DFT results

## monoclinic Zn<sub>6</sub>S<sub>3</sub>Te<sub>2</sub>Se in C2
LDA results
mean electron mass: 0.11 m_e

## triclinic RbInBr<sub>6</sub> in P1
HSE06 results
remark: doubtful
mean electron mass: 2.15 m_e

## LiTiRhSi in F-43m
WC results
mean electron mass: 0.73 m_e

## Ba4Po3S in Pm-3m
PBEsol+SOC results
mean electron mass: 0.31 m_e

## TiSiC2 in P63mc
LDA results
mean electron mass: 0.35 m_e

## Sr4OSe3 in R-3m
optPBE-vdW results
mean electron mass: 0.43 m_e

## Ga3BP4 in Pmm2
PBEsol results
mean electron mass: 0.39 m_e

## triclinic BiSbS<sub>2</sub>Br<sub>2</sub> in P-1
HSE06+D3(BJ) results
mean electron mass: 0.29 m_e

## monoclinic Sr<sub>2</sub>LaNbO<sub>6</sub> in C2/m
r2SCAN results
remark: doubtful
mean electron mass: 0.94 m_e

## trigonal B<sub>4</sub>NP<sub>3</sub> in P3m1
HSE06 results
remark: doubtful
mean electron mass: 0.37 m_e

## monoclinic Mg<sub>3</sub>Zn<sub>2</sub>S<sub>3</sub>Se<sub>2</sub> in Cm
BLYP results
mean electron mass: 0.19 m_e

## monoclinic Y<sub>2</sub>B<sub>2</sub>O<sub>4</sub>SeS in Cm
LDA results
mean electron mass: 1.54 m_e

## monoclinic Li<sub>3</sub>SbSe<sub>3</sub>S in Cm
PBEsol results
remark: doubtful
mean electron mass: 0.68 m_e

## monoclinic Ca<sub>2</sub>CdI<sub>5</sub>Br in Cm
HLE17 results
remark: doubtful
mean electron mass: 0.59 m_e

## rhombohedral LiIrBiAsO<sub>6</sub> in R3
r2SCAN results
mean electron mass: 1.01 m_e

## rhombohedral Pb<sub>6</sub>ZnS<sub>2</sub>Se<sub>5</sub> in R3m
LDA results
mean electron mass: 0.51 m_e

## triclinic KLaIn<sub>2</sub>I<sub>5</sub>Cl in P1
LDA results
remark: doubtful
mean electron mass: 1.66 m_e

## trigonal Ca<sub>2</sub>PbSe<sub>3</sub> in P-3m1
LDA results
mean electron mass: 0.21 m_e

## orthorhombic Na<sub>2</sub>AgP in Cmcm
r2SCAN results
mean electron mass: 0.29 m_e

## rhombohedral CaCd<sub>2</sub>ZnTe<sub>4</sub> in R3m
r2SCAN+SOC results
mean electron mass: 0.13 m_e

## ScAuS2 in P3m1
r2SCAN results
mean electron mass: 0.84 m_e

## monoclinic TiZrSnS<sub>6</sub> in Cm
HSE06+D3(BJ) results
mean electron mass: 0.57 m_e

## Ba4SnGeSeS7 in P1
r2SCAN+D3(BJ)-ATM results
mean electron mass: 0.55 m_e

## Ba2LuO3Br in P4/nmm
PBEsol results
mean electron mass: 0.63 m_e

## BaSr2Sb2 in P-3m1
PBEsol+D3 results
mean electron mass: 0.39 m_e

## trigonal CsScSe<sub>2</sub> in P-3m1
TASK results
mean electron mass: 0.75 m_e

## tetragonal GaB<sub>2</sub>N<sub>2</sub>P in I-4m2
PBEsol results
remark: doubtful
mean electron mass: 0.40 m_e

## CdPb2I6 in C2/m
r2SCAN+rVV10 results
mean electron mass: 0.41 m_e

## cubic LiNbOsPb in F-43m
LDA results
mean electron mass: 0.40 m_e

## Ba3SrTa2S9 in P-3m1
r2SCAN results
mean electron mass: 0.37 m_e

## triclinic MgGa<sub>2</sub>Se<sub>2</sub>STe in P1
LDA results
mean electron mass: 0.17 m_e

## trigonal CsTaTeO<sub>6</sub> in P312
r2SCAN+rVV10 results
mean electron mass: 0.65 m_e